CuAuLi8 (space group I41/a) by optB86b-vdW => calculated energy band gap 0.0 eV
ScHf₂Co₄Si₄ (space group C2/m, no. 12), point defect Nb_Hf, 1 in every 6 substituted by r²SCAN => DOS within ~0.4 eV of EF 0.586 states/eV per atom
(110) rock-salt RaO surface, 10.0 Å thick layer by N12-SX => calculated energy band gap 1.6 eV
(001) ScNiP surface (space group Pnma, no. 62), 3.5 Å thick layer by MACE-MPA-0 (machine-learned potential) => γ_surf 1.7 J/m2
Sc₃HfSn₂C₂ (space group P3m1, no. 156), point defect Va_C (q = 0) (next to 3 Hf and 3 Sc), 32-atom supercell by HISS => DOS within ~0.4 eV of EF 0.314 states/eV per atom
RuTeSe (space group P2/m, no. 10) by PBEsol+DMFT => largest long-lived d-shell local moment in the paramagnetic state 0.019 μ_B, instantaneous d-shell moment (maximum over sites) 1.364 μ_B
Pt8Au (space group I4/mmm), neutral Au-on-Pt antisite (next to 1 Au and 11 Pt), 27-atom cell by AM05 => DOS within ~0.4 eV of EF 1.454 states/eV per atom
Ca₂Cu₂AsSb (space group P6̄m2, no. 187), point defect Va_Cu (q = 0) (next to 3 Sb), 24-atom supercell, elemental reference states by PET-OMat-S (machine-learned potential) => formation energy E_f 0.0 eV
HfTiN2 (space group Pmmn), (010) surface, 4.4 Å film by WC => calculated energy band gap 0.0 eV
gamma2-Mn5Al8 (space group R3m), Mg substituting for Mn (next to 6 Al and 6 Mn), 1 in 10 by r²SCAN (remark: doubtful) => net μ_spin per cell 26.17 μ_B
Nb₂CSSe, point defect Va_S (q = 0) in a sheet, 35-atom supercell by PBEsol (remark: doubtful) => work function 5.0 eV
Fe2Al (space group P-3m1) by MACE-MPA-0 (machine-learned potential) => enthalpy of formation -0.2 eV per atom